Calculated properties

## gas-phase oxidative addition MoCp2 + CH3OH → MoH(CH3O)Cp2
ωB97X-D3(BJ) results
reaction entropy change ΔS at 298 K and a pressure of 1 bar: -197.5 J/(mol K)
ZPE contribution to the enthalpy of reaction: 6.6 kJ mol⁻¹

## metathesis reaction MoO2Br2 + SiCl4 → MoO2BrCl + SiBrCl3 in the gas phase
ωB97X-D3(BJ) results
reaction entropy change ΔS at 298 K and a pressure of 1 bar: 18.5 J/(mol K)
ZPE contribution to the enthalpy of reaction: -0.3 kJ mol⁻¹

## gas-phase formation of Rh(SiH3)Cl2 and SiH3Cl from RhCl3 and Si2H6 by silylation
ωB97X-D3(BJ) results
remark: a ground state's spin is unsure
reaction entropy change ΔS at 298 K and a pressure of 1 bar: 17.8 J/(mol K)
ZPE contribution to the enthalpy of reaction: 3.8 kJ mol⁻¹

## gas-phase reaction Hf(MeCp)2(CH3)2 + Si(OH)2(OSiH3)2 → Hf(OSi(OH)(OSiH3)2)(MeCp)(CH3)2 + MeCpH, second reactant: a molecular model of a geminal silanol; surface modeled: silica; MeCpH: 1-methylcyclopentadiene
ωB97X-D3(BJ) results
reaction entropy change ΔS at 298 K and a pressure of 1 bar: 26.6 J/(mol K)
ZPE contribution to the enthalpy of reaction: -8.2 kJ mol⁻¹